DFT results

Calculations on Cd2Cs3O8Ti2Tl in P-4, tetragonal with HSE (remark: doubtful: the cell and its end members may not have kept one structure) yield a formation energy referenced to the I-4 phases of Cs2CdTiO4 and Tl2CdTiO4 of 1.938 meV atom⁻¹.